First-principles data

| compound | space group | theory | calculated smallest direct gap [eV] | hole mass (harmonic mean over directions) [m_e] |
|---|---|---|---|---|
| MgBeSi2As4 | I-4 | HISS | 2.059 | 0.276 |